Calculated properties

According to DLPNO-CCSD(T)/CBS//B3LYP-D4 plus ωB97M-V/SMD solvation, the aqueous cleavage of the Si-O bond of Si(OH)F2-OSiH3 (a cluster model of SiO2) by acid hydrolysis with H3O⁺ (no further explicit waters, etchant at 1 mol/L, associative path) (remark: this method missed its lab check; the change with temperature is unreliable; with so few waters the barrier may be far off) has a log10 of the reaction rate per bond in 1/s from the Eyring equation at 80 °C with 1 M etchant of -2.9 and a log10 of the reaction rate per bond in 1/s from the Eyring equation at 160 °C with 1 M etchant of -1.1.